DFT results

transition-state theory on r2SCAN+rVV10 predicts that the reaction O-H* + Ir(MeCp)(chd) → O-Ir(chd)* + MeCpH (Ir(MeCp)(chd) = (1,3-cyclohexadiene)(methylcyclopentadienyl)iridium) at a full inhibitor layer of (dimethylamino)trimethylsilane (bound by SiMe3(NMe2) + H* → SiC3H9* + C2H7N; 0.7 per nm²) on methylated amorphous SiO<sub>2</sub> with 2.8 Si-CH<sub>3</sub>/nm² and 1.4 OH/nm² (model of SiOCH) (A = 1.45 nm², P = 10 Pa) (remark: not checked against measurements; one patch of a glass that a learned potential made; the slab may have a lower form; with estimated vibrations) has a log10 of the net turnover frequency in s⁻¹ at 150 °C, neglecting competing reactions of -16.8, a log10 of the net turnover frequency in s⁻¹ at 250 °C, neglecting competing reactions of -12.9 and a log10 of the net turnover frequency in s⁻¹ at 350 °C, neglecting competing reactions of -10.7.
rev-vdW-DF2//r2SCAN+rVV10 gives the reaction O-H* + HfCl4 → O-HfCl3* + HCl at a full inhibitor layer of 1,2-ethanedithiol (bound by ethanedithiol + OH* → C2H5S2* + H2O; 3.3 per nm²), less one molecule per cell, on amorphous HfO2 with 6.7 OH per nm² (1.19 nm² cell) (remark: not checked against measurements; an unconfirmed saddle; one patch of a glass that a learned potential made) an E<sub>TS</sub> − E(separated reactants) of -0.20 eV, an E<sub>a</sub> from the adsorbed state of 0.87 eV and a change in transition-state energy due to the inhibitor (inhibited − uninhibited, most favorable site on each) of 1.12 eV.
optB88-vdW//r2SCAN+rVV10 predicts that the reaction [C8H17O3P]H* + MoCl5 → [C8H17O3P]MoCl4* + HCl at a full inhibitor layer of octylphosphonic acid (bound by OctPO3H2 → OctPO3H2*; 4.5 per nm²), less one molecule per cell, on amorphous Al<sub>2</sub>O<sub>3</sub> with 7.2×10¹⁴ OH/cm² (supercell area of 1.11 nm²) (remark: not checked against measurements; from a constrained structure, not a true saddle; one patch of a glass that a learned potential made; the products lie above the transition state; the reference layer relaxed to a lower form; the slab has a lower form) has an E<sub>TS</sub> − E(separated reactants) of -0.86 eV.
r2SCAN+rVV10 predicts that the reaction TiI4 → TiI3* + I* at a full inhibitor layer of aniline (bound by aniline → C6H6N* + ½ H2; 1.9 per nm²) on bare Ru(0001) slab (supercell area of 1.57 nm²) (remark: not checked against measurements; other bonds change too; the inhibitors move aside, over an unknown barrier) has an E(adsorbed products) − E(separated reactants) of -4.72 eV.
rev-vdW-DF2//r2SCAN+rVV10 gives the reaction [C4H9S]* + ZrCp(NMe2)3 → NMe2* + [C4H9S]Zr(C5H5)(NMe2)2 (ZrCp(NMe2)3 = (cyclopentadienyl)tris(dimethylamido)zirconium) at a full inhibitor layer of butanethiol (bound by BuSH → C4H9S* + ½ H2; 5.6 per nm²), less one molecule per cell, on clean (100)-oriented TiN surface (supercell area of 1.78 nm²) (remark: not checked against measurements; from a constrained structure, not a true saddle; its electronic state is in doubt; the reference layer relaxed to a lower form) an E<sub>a</sub> from the adsorbed state of 4.91 eV.
transition-state theory on r2SCAN+rVV10 predicts that the reaction Si3H8 → Si2H5* + SiH3* on clean Ge(100)-p(2×2) with buckled dimers (A = 1.28 nm², P = 10 Pa) (remark: this method missed its lab check on sticking probabilities; a lower path may exist; with estimated vibrations) has a log₁₀ of the Arrhenius prefactor for the surface reaction starting from the adsorbed state, in s⁻¹, at 250 °C of 13.2 and a log k (base 10, k in s⁻¹) for the surface reaction from the adsorbed state at 250 °C of 5.1.
optB88-vdW//r2SCAN+rVV10 predicts that the reaction C4H12NOSi* + H2 → C4H13NOSi + H* at a full inhibitor layer of bis(dimethylamino)dimethylsilane (bound by SiMe2(NMe2)2 + H* → SiC4H12N* + C2H7N; 2.8 per nm²) on wurtzite-structure (B4) CoO(0001) with 5.7 bridging OH per nm², standing in for the native oxide of cobalt (supercell area of 1.40 nm²) (remark: r2SCAN+rVV10 missed its lab check on layers' densities and losses; this method nearly closes the oxide's gap) has an E<sub>a</sub> from the adsorbed state of 0.70 eV, an E<sub>TS</sub> − E(separated reactants) of 0.62 eV, an E(adsorbed products) − E(separated reactants) of 0.52 eV, a ΔE, separated reactants → separated products of 1.39 eV and an E<sub>des</sub> of the gaseous product of 0.87 eV.
ωB97M-V//r2SCAN+rVV10 predicts that the reaction O-H* + Ru(cymene)(chd) → O-Ru(cymene)(chd·H)* (Ru(cymene)(chd) = (1,3-cyclohexadiene)(p-cymene)ruthenium) on amorphous Ta<sub>2</sub>O<sub>5</sub> with 4.7×10¹⁴ OH/cm² (supercell area of 1.27 nm²) (remark: not checked against measurements; one patch of a glass that a learned potential made; other bonds change too; the slab has a lower form) has an E(adsorbed products) − E(separated reactants) of -1.20 eV.
optB88-vdW//r2SCAN+rVV10 predicts that the reaction HfCp2Me2 → Hf(C5H5)2Me* + Me* (HfCp2Me2 = bis(cyclopentadienyl)dimethylhafnium) at a full inhibitor layer of butanethiol (bound by BuSH → C4H9S* + ½ H2; 6.1 per nm²), less one molecule per cell, on bare Cu(111) slab (supercell area of 1.48 nm²) (remark: not checked against measurements; from a constrained structure, not a true saddle) has an E<sub>TS</sub> − E(separated reactants) of 3.22 eV, an E<sub>a</sub> from the adsorbed state of 4.03 eV and a change in transition-state energy due to the inhibitor (inhibited − uninhibited, most favorable site on each) of 3.31 eV.
rev-vdW-DF2//r2SCAN+rVV10 predicts that the reaction O-H* + Ru(EtCp)2 → O-Ru(EtCp)* + EtCpH (Ru(EtCp)2 = bis(ethylcyclopentadienyl)ruthenium) at a full inhibitor layer of butanethiol (bound by BuSH + OH* → C4H9S* + H2O; 5.8 per nm²) on hexagonal-phase La<sub>2</sub>O<sub>3</sub>(0001) hydroxylated to 10.0 OH groups/nm² (supercell area of 1.20 nm²) (remark: not checked against measurements; from a constrained structure, not a true saddle; the slab has a lower form; the surface has many forms, and lower ones may exist) has an E<sub>TS</sub> − E(separated reactants) of 12.27 eV and a change in transition-state energy due to the inhibitor (inhibited − uninhibited, most favorable site on each) of 10.82 eV.
transition-state theory on r2SCAN+rVV10 predicts that the reaction MoCl5 → MoCl4* + Cl* at a full inhibitor layer of butanethiol (bound by BuSH → C4H9S* + H*; 4.4 per nm²) on bare Pnma-NiSi(010) (b < a, c) (A = 1.13 nm², P = 10 Pa) (remark: not checked against measurements; each molecule is taken to wait as the bound ion; other bonds change too; the adsorbed precursor is ionized, so this holds only at about one per cell; the product can fall back, so it assumes a further step that takes 1 s; the slab has a lower form; with estimated vibrations) has a log10 of the net turnover frequency in s⁻¹ at 250 °C, neglecting competing reactions of -8.2, a log10 of the net turnover frequency in s⁻¹ at 400 °C, neglecting competing reactions of -7.9 and a log10 of the net turnover frequency in s⁻¹ at 550 °C, neglecting competing reactions of -8.9.
optB88-vdW//r2SCAN+rVV10 gives the reaction Ge-H* + MoO2Cl2 → Ge-Cl* + MoHO2Cl on Si<sub>0.5</sub>Ge<sub>0.5</sub>(100)-(2×1):H (1 H per dimer atom) (supercell area of 1.22 nm²) (remark: not checked against measurements; one random arrangement of the alloy) an E(adsorbed products) − E(separated reactants) of 0.07 eV, a ΔE, separated reactants → separated products of 0.58 eV and an E<sub>des</sub> of the gaseous product of 0.51 eV.
transition-state theory on optB88-vdW//r2SCAN+rVV10 predicts that the reaction [C4H9S]* + Ru(EtCp)2 → EtCp* + [C4H9S]Ru(EtCp) (Ru(EtCp)2 = bis(ethylcyclopentadienyl)ruthenium) at a full inhibitor layer of butanethiol (bound by BuSH + OH* → C4H9S* + H2O; 3.8 per nm²), less one molecule per cell, on disordered RuO<sub>2</sub> layer on Ru(0001), with 3.8 OH per nm² (a model of ruthenium's native oxide) (A = 1.57 nm², P = 10 Pa) (remark: not checked against measurements; from a constrained structure, not a true saddle; its electronic state is in doubt; one patch of a glass that a learned potential made; the reference layer relaxed to a lower form; with estimated vibrations) has a log10 of the net turnover frequency in s⁻¹ at 150 °C, neglecting competing reactions of -32.8, a log10 of the net turnover frequency in s⁻¹ at 250 °C, neglecting competing reactions of -25.7 and a log10 of the net turnover frequency in s⁻¹ at 350 °C, neglecting competing reactions of -20.9.
transition-state theory on rev-vdW-DF2//r2SCAN+rVV10 gives the reaction C4H7O* → C3H7* + CO* at a full inhibitor layer of butanoic acid (bound by nPrCOOH → C4H7O* + O* + ½ H2; 3.9 per nm²) on bare Mo(110) (1.54 nm² cell) (remark: r2SCAN+rVV10 missed its lab check on layers' densities and losses; the products may lie far above their lowest places; with estimated vibrations) a base-10 logarithm of the reverse rate coefficient in s⁻¹ at 250 °C of 12.3.
optB88-vdW//r2SCAN+rVV10 predicts that the reaction [C4H9S]* + MoO2Cl2 → Cl* + [C4H9S]MoO2Cl at a full inhibitor layer of butanethiol (bound by BuSH → C4H9S* + ½ H2; 5.7 per nm²) on bare Ir(111) slab (supercell area of 1.59 nm²) (remark: not checked against measurements; from a constrained structure, not a true saddle; the top may be a constrained point on the way into the layer) has an E<sub>TS</sub> − E(separated reactants) of 1.84 eV.
transition-state theory on rev-vdW-DF2//r2SCAN+rVV10 gives the reaction CoCp2 → C10H9Co* + H* (by C-H scission; CoCp2 = bis(cyclopentadienyl)cobalt) at a full inhibitor layer of butanethiol (bound by BuSH → C4H9S* + ½ H2; 6.1 per nm²), less one molecule per cell, on bare Co(0001) slab (A = 1.47 nm², P = 10 Pa) (remark: not checked against measurements; a higher saddle may lie on the way; an unconfirmed saddle; its electronic state is in doubt; with estimated vibrations) an Arrhenius activation energy for reaction from the adsorbed state (250 °C) of 1.20 eV and a log k (base 10, k in s⁻¹) for the surface reaction from the adsorbed state at 250 °C of -0.4.